First-principles data

monoclinic CdPtGeO5 [C2/c, no. 15], Ho atom occupying a Cd lattice site
functional: r2SCAN with HSE06 band edges
remark: further charges may be stable
zero-phonon transition energy for hole capture by the q = 0 defect: 1.75 eV
Franck–Condon shift for hole capture at charge 0: 0.75 eV
mean energy of the phonons coupled to hole capture by a centre of charge 0: 62 meV
lower limit on the Huang–Rhys factor for hole capture by a center of charge 0: 12.2
classical activation energy for non-radiative capture of a hole by the defect with charge 0: 0.33 eV
peak photon energy emitted if hole capture by the 0 charge state is radiative: 1.00 eV

Zn4TeSe3 [P-43m], Te on Zn's site, in the growth that favours it most
functional: r2SCAN+rVV10 with HSE06 band edges
defect formation energy of the +3 charge state for EF at the valence band edge: 2.02 eV
defect formation energy of the +2 charge state for EF at the valence band edge: 1.14 eV
defect formation energy of the +1 charge state for EF at the valence band edge: 1.52 eV
defect formation energy of the 0 charge state for EF at the valence band edge: 2.25 eV
defect formation energy of the -1 charge state for EF at the valence band edge: 3.87 eV
defect formation energy of the -2 charge state for EF at the valence band edge: 5.68 eV

monoclinic Zn4(P2S6)3 [C2/m, no. 12], N atom occupying a S lattice site, 4i site at (0.4, 0, 0.12), under the growth conditions most favorable for the defect
functional: r2SCAN+rVV10 with HSE06 band edges
defect formation energy of the +2 charge state for EF at the valence band edge: 1.25 eV
defect formation energy of the +1 charge state for EF at the valence band edge: 1.03 eV
defect formation energy of the 0 charge state for EF at the valence band edge: 2.11 eV
defect formation energy of the -1 charge state for EF at the valence band edge: 2.78 eV

monoclinic BaVAs2O8 (010) surface [P21/c, no. 14], terminated by O over O, As and O, from the bulk band edges
functional: HSE06
electron affinity (EA): 4.6 eV